DFT results

r2SCAN+rVV10 gives wurtzite GaN with Zn on 16.7% of the cation sites and Si on 16.7% of the cation sites ((0001) film at +2% biaxial strain, one quasi-random Ga32Zn8Si8N48 cell) an effective coordination number of nitrogen of 3.7 and a mean bond length of nitrogen atoms of 1.917 angstrom. r2SCAN+rVV10 predicts that Zn/Hf co-substituted wurtzite AlN with cation-site fractions of 16.7% Zn and 16.7% Hf ((0001) film at 0% biaxial strain, one quasi-random Al32Zn8Hf8N48 cell) has an effective coordination number of nitrogen of 3.8 and a mean bond length of nitrogen atoms of 1.935 angstrom. r2SCAN+rVV10 predicts that Ca/Zr co-substituted wurtzite GaN with cation-site fractions of 12.5% Ca and 12.5% Zr (stress-free, one quasi-random Ga36Ca6Zr6N48 cell) has an effective coordination number of nitrogen of 3.7 and a mean bond length of nitrogen atoms of 1.983 angstrom. r2SCAN+rVV10 gives Zn/Zr co-substituted wurtzite AlN with cation-site fractions of 4.17% Zn and 4.17% Zr (stress-free, one quasi-random Al44Zn2Zr2N48 cell) an effective coordination number of nitrogen of 3.9 and a mean bond length of nitrogen atoms of 1.900 angstrom. r2SCAN+rVV10 gives zb-Al$_{0.75}$Sc$_{0.25}$N with 6.25% of the cations replaced by Be and 2.08% of the N sites left vacant for charge compensation (stress-free, one quasi-random Al33Sc12Be3N47 cell) an effective coordination number of nitrogen of 3.8 and a mean bond length of nitrogen atoms of 1.914 angstrom. r2SCAN+rVV10 gives GaN with dual cation substitution by Mg (33.3%) and Ta (16.7%) in the layered-hexagonal (h-BN-type) phase, layers held planar (stress-free, one quasi-random Ga24Mg16Ta8N48 cell) an effective coordination number of nitrogen of 4.4 and a mean bond length of nitrogen atoms of 2.040 angstrom. r2SCAN+rVV10 predicts that zinc blende Al0.75Sc0.25N with La on 8.33% of the cation sites (stress-free, one quasi-random Al32Sc12La4N48 cell) has an effective coordination number of nitrogen of 3.6 and a mean bond length of nitrogen atoms of 1.955 angstrom. r2SCAN+rVV10 predicts that wurtzite AlN with Mg on 8.33% of the cation sites and Hf on 8.33% of the cation sites ((0001) film at -1% biaxial strain, one quasi-random Al40Mg4Hf4N48 cell) has an effective coordination number of nitrogen of 3.9 and a mean bond length of nitrogen atoms of 1.905 angstrom. r2SCAN+rVV10 predicts that rock salt-type AlN:Zn,Ta (33.3% Zn, 16.7% Ta, relative to all cations) (stress-free, one quasi-random Al24Zn16Ta8N48 cell) has an effective coordination number of nitrogen of 5.5 and a mean bond length of nitrogen atoms of 2.085 angstrom. r2SCAN+rVV10 gives wurtzite AlN with Mg on 8.33% of the cation sites and Ti on 8.33% of the cation sites ((0001) film at 0% biaxial strain, one quasi-random Al40Mg4Ti4N48 cell) an effective coordination number of nitrogen of 3.9 and a mean bond length of nitrogen atoms of 1.902 angstrom. r2SCAN+rVV10 predicts that wurtzite AlN with Mg on 16.7% of the cation sites and Ta on 8.33% of the cation sites ((0001) film at -2% biaxial strain, one quasi-random Al36Mg8Ta4N48 cell) has an effective coordination number of nitrogen of 3.9 and a mean bond length of nitrogen atoms of 1.900 angstrom. r2SCAN+rVV10 predicts that Al$_{0.75}$Sc$_{0.25}$N in the NaCl (B1) structure with 18.8% zirconium on the metal sites and compensating metal vacancies on 6.25% of them (stress-free, one quasi-random Al24Sc12Zr9N48 cell) has an effective coordination number of nitrogen of 5.3 and a mean bond length of nitrogen atoms of 2.120 angstrom. r2SCAN+rVV10 gives AlN with dual cation substitution by Ca (4.17%) and Hf (4.17%) in the layered-hexagonal (h-BN-type) phase, layers held planar (stress-free, one quasi-random Al44Ca2Hf2N48 cell) an effective coordination number of nitrogen of 4.5 and a mean bond length of nitrogen atoms of 1.962 angstrom. r2SCAN+rVV10 gives wurtzite Al$_{0.67}$Sc$_{0.33}$N containing 16.7 at.% lanthanum relative to total cations ((0001) film at -1% biaxial strain, one quasi-random Al24Sc16La8N48 cell) an effective coordination number of nitrogen of 3.4 and a mean bond length of nitrogen atoms of 1.984 angstrom. r2SCAN+rVV10 predicts that wurtzite Ga$_{0.75}$Sc$_{0.25}$N containing 4.17 at.% indium relative to total cations (stress-free, one quasi-random Ga34Sc12In2N48 cell) has an effective coordination number of nitrogen of 3.9 and a mean bond length of nitrogen atoms of 1.985 angstrom. r2SCAN+rVV10 predicts that Al$_{0.83}$Sc$_{0.17}$N in the flat-layer P6_3/mmc-type hexagonal structure (planarity imposed), 2.08% of cation sites occupied by Y (stress-free, one quasi-random Al39Sc8YN48 cell) has an effective coordination number of nitrogen of 4.6 and a mean bond length of nitrogen atoms of 1.985 angstrom. r2SCAN+rVV10 gives cation–anion co-doped tetragonal HfO$_2$ (P42/nmc) with Ta on 6.25% of cation sites and N on 3.12% of anion sites (stress-free, one quasi-random Hf30Ta2O62N2 cell) (remark: the tetragonal cell is distorted, and is tetragonal only on average) an effective coordination number of nitrogen of 3.0 and a mean bond length of nitrogen atoms of 2.059 angstrom. r2SCAN+rVV10 gives rs-Ga$_{0.75}$Sc$_{0.25}$N with 4.17 cation% B (stress-free, one quasi-random Ga34Sc12B2N48 cell) an effective coordination number of nitrogen of 5.0 and a mean bond length of nitrogen atoms of 2.042 angstrom. r2SCAN+rVV10 predicts that wurtzite Al0.75Sc0.25N with La on 8.33% of the cation sites ((0001) film at +2% biaxial strain, one quasi-random Al32Sc12La4N48 cell) has an effective coordination number of nitrogen of 3.6 and a mean bond length of nitrogen atoms of 1.968 angstrom. r2SCAN+rVV10 predicts that Zn/W co-substituted wurtzite GaN with cation-site fractions of 12.5% Zn and 4.17% W (stress-free, one quasi-random Ga40Zn6W2N48 cell) has an effective coordination number of nitrogen of 3.9 and a mean bond length of nitrogen atoms of 1.948 angstrom. r2SCAN+rVV10 predicts that Ca/Zr co-substituted wurtzite AlN with cation-site fractions of 4.17% Ca and 4.17% Zr (stress-free, one quasi-random Al44Ca2Zr2N48 cell) has an effective coordination number of nitrogen of 3.9 and a mean bond length of nitrogen atoms of 1.903 angstrom. r2SCAN+rVV10 predicts that zinc blende Al0.67Sc0.33N with Mg on 4.17% of the cation sites and O on 4.17% of the anion sites (stress-free, one quasi-random Al30Sc16Mg2N46O2 cell) has an effective coordination number of nitrogen of 3.8, a mean bond length of nitrogen atoms of 1.952 angstrom, an effective coordination number of oxygen of 3.7 and a mean bond length of oxygen atoms of 1.992 angstrom. r2SCAN+rVV10 gives wurtzite Al$_{0.75}$Sc$_{0.25}$N containing 12.5 at.% gadolinium relative to total cations (stress-free, one quasi-random Al30Sc12Gd6N48 cell) an effective coordination number of nitrogen of 3.6 and a mean bond length of nitrogen atoms of 1.962 angstrom. r2SCAN+rVV10 gives GaN with dual cation substitution by Ca (33.3%) and Ta (16.7%) in the layered-hexagonal (h-BN-type) phase, layers held planar (stress-free, one quasi-random Ga24Ca16Ta8N48 cell) an effective coordination number of nitrogen of 3.7 and a mean bond length of nitrogen atoms of 2.066 angstrom. r2SCAN+rVV10 gives wurtzite Al0.75Sc0.25N with Lu on 8.33% of the cation sites (stress-free, one quasi-random Al32Sc12Lu4N48 cell) an effective coordination number of nitrogen of 3.7 and a mean bond length of nitrogen atoms of 1.949 angstrom. r2SCAN+rVV10 gives Mg/Zr co-substituted wurtzite AlN with cation-site fractions of 8.33% Mg and 8.33% Zr ((0001) film at +2% biaxial strain, one quasi-random Al40Mg4Zr4N48 cell) an effective coordination number of nitrogen of 3.9 and a mean bond length of nitrogen atoms of 1.933 angstrom. r2SCAN+rVV10 gives Be/Si co-substituted wurtzite AlN with cation-site fractions of 8.33% Be and 8.33% Si (stress-free, one quasi-random Al40Be4Si4N48 cell) an effective coordination number of nitrogen of 3.9 and a mean bond length of nitrogen atoms of 1.863 angstrom. r2SCAN+rVV10 gives Mg/Zr co-substituted wurtzite AlN with cation-site fractions of 16.7% Mg and 16.7% Zr ((0001) film at -2% biaxial strain, one quasi-random Al32Mg8Zr8N48 cell) an effective coordination number of nitrogen of 3.8 and a mean bond length of nitrogen atoms of 1.927 angstrom. r2SCAN+rVV10 predicts that wurtzite AlN with Ca on 16.7% of the cation sites and Zr on 16.7% of the cation sites ((0001) film at -3% biaxial strain, one quasi-random Al32Ca8Zr8N48 cell) has an effective coordination number of nitrogen of 3.5 and a mean bond length of nitrogen atoms of 1.928 angstrom. r2SCAN+rVV10 gives layered hexagonal (held flat) AlN with Zn on 8.33% of the cation sites and Si on 8.33% of the cation sites (clamped to the wurtzite phase's (0001) plane at +3% biaxial strain, one quasi-random Al40Zn4Si4N48 cell) an effective coordination number of nitrogen of 4.0 and a mean bond length of nitrogen atoms of 1.884 angstrom. r2SCAN+rVV10 gives rs-Al$_{0.75}$Sc$_{0.25}$N with 16.7 cation% In (stress-free, one quasi-random Al28Sc12In8N48 cell) an effective coordination number of nitrogen of 5.6 and a mean bond length of nitrogen atoms of 2.119 angstrom. r2SCAN+rVV10 predicts that wurtzite GaN with Mg on 16.7% of the cation sites and Zr on 16.7% of the cation sites (stress-free, one quasi-random Ga32Mg8Zr8N48 cell) has an effective coordination number of nitrogen of 3.9 and a mean bond length of nitrogen atoms of 1.988 angstrom.